Computed values

r2SCAN+rVV10 gives tetragonal (P42/nmc) ZrO2 with La on 6.25% of the cation sites and compensating vacancies on 1.56% of the O sites (clamped to the polar phase's (111) plane at -2% biaxial strain, in its own lowest orientation, one quasi-random Zr30La2O63 cell) an average QTAIM atomic charge of La of 2.15 e, an average QTAIM atomic charge of Zr of 2.69 e and an average QTAIM atomic charge of O of -1.35 e.